Computed values

the reaction Sc(acac)3(g) + SiH3N(CH3)2(g) → ScSi(s) + 9/4 CH3C(O)CHCCH2(g) + CH3NCH2(g) + 15/4 CO(g) + 23/4 H2(g) (acac: acetylacetonate) was studied in rev-vdW-DF2 (remark: this method missed its lab check, putting depositions too far uphill), where its electronic reaction energy equals 16.16 eV, its reaction free energy with each gas at 1 bar (200 °C) equals 7.10 eV, its reaction free energy with each gas at 1 bar (300 °C) equals 5.51 eV and its reaction free energy with each gas at 1 bar (400 °C) equals 3.93 eV.
Ir on Ti's site in rutile TiO2 (space group P42/mnm) (net spin 1 μB at charge 0 and 0 μB at charge -1) was studied in HISS + one-dimensional multiphonon theory with HSE06 coupling (remark: depends on the cell's size; the host also self-traps holes; other routes probably dominate; such values missed their lab check badly, and real capture can be far faster), where its direct multiphonon capture cross-section at 300 K (hole capture at charge -1) equals 4e-22 cm².
Within DLPNO-CCSD(T)/CBS//B3LYP-D4 plus ωB97M-V/SMD solvation, the aqueous cleavage of the Si-Cl bond of Si(SiH3)3-Cl (a cluster model of silicon after a halogen's etch) by F⁻ (1 further explicit water, etchant at 1 mol/L, associative path) (remark: this method missed its lab check; the change with temperature is unreliable; rough, as its top isn't a saddle; with so few waters the barrier may be far off) is found to have a log10 of the Eyring rate per bond in s⁻¹ (80 °C, 1 mol/L of etchant) of 7.7.
the aqueous cleavage of the Hf-N bond of Hf(OH)3-NHHf(OH)3 (a cluster model of the oxidised surface of a nitride of Hf) by water (3 further explicit waters, in pure water, hydrolysis) was studied in B3LYP-D4/C-PCM (remark: this method missed its lab check; the metal has fewer neighbors than in many solids, so may react far more easily than its film; the metal may hold too few waters; ωB97M-V's barriers on metals are below measured ones; forms with a further bridge, which can be much lower, were left out), where its Gibbs energy rise at 25 °C (between the two points that set ωB97M-V's barrier) equals 57.3 kJ/mol.
the reaction [Fe(H<sub>2</sub>O)<sub>6</sub>]²⁺(aq) + I⁻(aq) ⇌ [FeI(H<sub>2</sub>O)<sub>5</sub>]⁺(aq) + H<sub>2</sub>O was studied in PBE0-D3(BJ)/SMD//B3LYP-D4 with 12 explicit outer waters (remark: the same calculation in ωB97M-V/SMD missed its lab check; the method's mean absolute error on like measurements is 3.3 log units), where its log10 of the binding constant at 25 °C equals -0.7.
Within r2SCAN on HSE06 geometries, a Ti–Zr defect pair (Ti<sub>Hf</sub>–Zr<sub>Hf</sub>) in monoclinic HfO<sub>2</sub> (charge -2, spin 1, about C1 symmetry, nucleus: Ti with 7 O at 2.14 to 2.34 Å, part of the defect and with the most spin) (remark: transition-metal guests' couplings missed their lab check; much of the isotropic part may be the PAW potential's error; the orbital term is left out, and may be large; in a test radical the isotropic part was over 25% off the all-electron value) is found to have an isotropic ⁴⁷Ti hyperfine coupling a of 19.6 MHz.
Within PBEsol on HSE06 geometries, Tc on the Si site in β-N<sub>4</sub>Si<sub>3</sub> (charge +2, spin 1/2, about Cs symmetry, nucleus: Tc with 4 N at 1.82 to 1.85 Å, part of the defect and with the most spin) (remark: not checked against measurements) is found to have a quadrupole coupling eQVzz/h of ⁹⁹Tc of 14.2 MHz.
A Zn atom (bonded to 4 O; 3.90 Å from the defect) at interstitial H (charge +1; as a hydroxyl; nearest metals Ga at 2.4 Å, Zn at 2.6 Å, Zn at 2.6 Å, Ga at 2.8 Å and Zn at 3.1 Å) in In-Ga-Zn oxide (amorphous, 1:3:6 metal atomic ratio) was studied in DFT (r2SCAN) (remark: not checked against measurements; a learned potential made the glass; without the cell's charged background, about 0.2 eV higher per unit of positive charge; with the core hole its sign may differ), where its initial-state Zn 1s binding-energy shift (relative to its element's mean in the defect-free film) equals 0.21 eV and its initial-state Zn 1s binding-energy shift (relative to the same atom without the defect) equals 0.04 eV.
Within DFT (r2SCAN), an H that isn't a hydroxyl's at an O vacancy holding one H (charge 0; with one electron trapped on metals) in a-InGaZnO<sub>4</sub> (cooling rate 270 K/ps) (remark: not checked against measurements; a learned potential made the glass; such forms are almost never the stable ones; some sites may ionize in a larger cell; some sites aren't minima in HSE06; some sites have a separate and much higher structure than the next lower charge's) is found to have an isotropic ¹H hyperfine coupling (mean over 21 sites) of 49 MHz, an isotropic ¹H hyperfine coupling (lowest of 21 sites) of 3.0 MHz, an isotropic ¹H hyperfine coupling (highest of 21 sites) of 218 MHz, a scatter (1σ) of the isotropic ¹H hyperfine coupling (over 21 sites) of 62 MHz, an isotropic ¹H hyperfine coupling (mean over the 3 sites where it's bonded to 1 In and 1 Ga) of 88 MHz and an isotropic ¹H hyperfine coupling (mean over the 5 sites where it's bonded to 1 In and 1 Zn) of 32 MHz.
Within self-consistent HSE06 on r2SCAN+rVV10 geometries, tetragonal-phase (P4mm) BaTiO<sub>3</sub>(001) with IrO<sub>2</sub>-terminated SrIrO<sub>3</sub>(001) top and bottom contacts shorted together (17 cation planes with BaO outermost, SrIrO<sub>3</sub> (Pm-3m perovskite) strained to the film's in-plane cell, sharp-interface monodomain model) (remark: the same calculation in HSE06 missed its lab check; a band edge is near the Fermi level in r2SCAN+rVV10, so carriers may spill into the film; a hybrid is unreliable in the metal) is found to have an electron barrier (interface that the polarization points away from) of 1.78 eV, an electron barrier (interface that the polarization points toward) of 1.05 eV, a hole barrier (interface that the polarization points away from) of 1.52 eV and a hole barrier (interface that the polarization points toward) of 2.26 eV.
Within r2SCAN on r2SCAN+rVV10 geometries, a substrate-free ZrO<sub>2</sub> film 6 cation layers thick, cut parallel to the (-111) plane of the monoclinic P21/c crystal (each face with 2 H<sub>2</sub>O taken up, 2 Al-for-Zr substitution plus 1 O vacancy per 44 Å² cell, subsurface dopants in the second cation layer) (remark: the same calculation in r2SCAN+rVV10 missed its lab check) is found to have a segregation energy from the film's middle (negative if favorable) of -0.373 eV per Al.
Within DFT (r2SCAN), Co substituting for Ni at the Σ3 (111)[1-10] symmetric tilt grain boundary in CsCl-type NiAl (1.76 solute atoms per nm²) (remark: the functionals differ on the solute's moment) is found to have a magnetic moment of the Co solute of 0.95 μB.
Within optB88-vdW//rev-vdW-DF2, adsorbed N<sub>2</sub>H<sub>4</sub> on Ir(111) with preadsorbed PF<sub>3</sub> at 2.9 per nm² (supercell area of 1.03 nm²) (remark: the same calculation in rev-vdW-DF2 missed its lab check on clean surfaces) is found to have an adsorption energy (negative if bound) of -1.78 eV and a change in adsorption energy from the clean surface (positive if weaker) of -0.13 eV.
monoclinic (P21/c) Hf<sub>0.5</sub>Zr<sub>0.5</sub>O<sub>2</sub> with Sc on 6.25% of cation sites and H on 3.12% of anion sites (cell and ions relaxed to zero stress, single Hf<sub>15</sub>Zr<sub>15</sub>Sc<sub>2</sub>O<sub>62</sub>H<sub>2</sub> SQS cell) was studied in HSE06 on r2SCAN+rVV10 geometries (remark: not checked against measurements), where its calculated band gap (counting any defect levels) equals 5.5 eV.
Within r2SCAN+rVV10, an S atom (bonded to H and C, and to Ta of the surface) of intact adsorbed BuSH on bare, distorted (100) surface of cubic TaN (surface concentration Γ = 0.65 nm⁻²) (remark: the thin slab distorts; the surface is metastable, as it has a lower form) is found to have a bond length S-H of 1.35 Å, a bond length S-C of 1.83 Å, a bond length S-Ta (to the surface) of 2.63 Å and a height above the adsorbate-free surface's top heavy atom of 2.0 Å.
A Zn atom (bonded to 4 O; 3.19 Å from the defect) (the lower in coupling of 2 such) at interstitial H (charge -1; as a hydroxyl; nearest metals Zn at 2.4 Å, Zn at 2.7 Å, Zn at 2.7 Å, In at 2.8 Å and In at 2.9 Å) in indium zinc oxide (amorphous, 1 In per 3 Zn) was studied in LAK on r2SCAN geometries (remark: such values missed their lab check; a learned potential made the glass; it may ionize in a larger cell; metals trap two of the electrons, and in HSE06 such forms are almost never as stable as charge +1; includes a lasting rearrangement of the glass), where its quadrupole coupling C_Q of ⁶⁷Zn equals 12.3 MHz.
Within rev-vdW-DF2, the reaction CoCp(CO)2* → Co(cyclo[CCHCHCHCH])(CO)2* + H* on Si-terminated CoSi2(111) precovered with 8.1 Cl per nm² (supercell area of 1.49 nm²) (remark: this method missed its lab check on clean surfaces' barriers; the surface itself rearranges; the layer rearranges into a higher form than its reference, and a lower one may exist) is found to have an activation barrier from the adsorbed reactant of 2.40 eV and an energy of the transition state relative to the gas-phase reactant of 1.93 eV.
Within hybrid DFT (HSE06), Se on the O site in trigonal FOY (Δμ<sub>i</sub> = 0 for all elements, relative to the elemental phases) (remark: not checked against measurements) is found to have a formation energy with Fermi level in mid gap of 5.86 eV, a most stable charge with Fermi level in mid gap of 0.00 e, a formation energy with Fermi level at valence band top (charge +4) of -1.79 eV, a formation energy with Fermi level at valence band top (charge +2) of 1.60 eV, a formation energy with Fermi level at valence band top (charge 0) of 5.86 eV and a formation energy with Fermi level at valence band top (charge -1) of 11.82 eV.
Within DFT-PBEsol, isolated Ti(ads) at step B (triangular microfacet) of Ag(111) (remark: the same calculation in r2SCAN+rVV10 missed its lab check on barriers; the adatom is metastable, as it's lower once it enters or rearranges the surface) is found to have a hopping barrier on the upper terrace of 0.015 eV, a hopping barrier along the step's foot of 0.276 eV, a barrier for descending the step by a hop, from its upper edge of 0.709 eV, a Ehrlich-Schwoebel barrier by a hop (descent saddle less terrace saddle) of 0.695 eV, a barrier for descending the step by exchange, from its upper edge of 0.036 eV and a Ehrlich-Schwoebel barrier by exchange (descent saddle less terrace saddle) of 0.021 eV.
a single Co atom adsorbed on a pseudomorphic Ag bilayer on Mo(110) was studied in r2SCAN+rVV10 (remark: this method missed its lab check on metal adatoms; a lower site may have been missed; probably depends on the cell's size; the added element's arrangement is assumed; one such structure, met by chance), where its adsorption energy from the free atom, once it has entered or rearranged the surface equals -2.906 eV.
An In atom (bonded to 6 O at 2.17 to 2.45 Å) in indium gallium oxide (amorphous, 2 In per 1 Ga) (quenched structure 7, no defects) was studied in r2SCAN with semicore states (remark: such values missed their lab check, which had only other elements; a learned potential made the glass; the sign means little, as η is near 1), where its quadrupole coupling C_Q of ¹¹⁵In equals -216 MHz.
Within DFT (r2SCAN), polar orthorhombic HfO<sub>2</sub> (space group Pca2_1) with 6.25% of the cations replaced by La and 6.25% by V (cell and ions relaxed to zero stress, single Hf<sub>28</sub>La<sub>2</sub>V<sub>2</sub>O<sub>64</sub> SQS cell) (remark: not checked against measurements) is found to have a mean optical permittivity of 4.88.
Within DFT-PBEsol, the band of the wag of NH2 bonded to Ga (4 modes per cell) at the reacting site before the step N-H* + HfCl4 → N-HfCl3* + HCl on (10-10) surface of GaN with one NH<sub>2</sub> group bonded to each outermost gallium and one hydrogen atom to each outermost nitrogen (1.0 nm² surface cell) (remark: not checked against measurements; rough, from few k-points) is found to have an infrared intensity (per cell, summed over both in-plane directions) of 400 km/mol.
Within LAK on r2SCAN geometries, an O atom (bonded to 3 Ga; 2.97 Å from the defect) at interstitial H (charge +1; as a hydroxyl; nearest metals Ga at 2.3 Å, Ga at 2.5 Å, Ga at 2.6 Å, Ga at 2.7 Å and Ga at 2.9 Å) in indium gallium oxide (amorphous, 1 In per 5 Ga) (remark: such values missed their lab check; a learned potential made the glass) is found to have a quadrupole coupling C_Q of ¹⁷O of 5.59 MHz.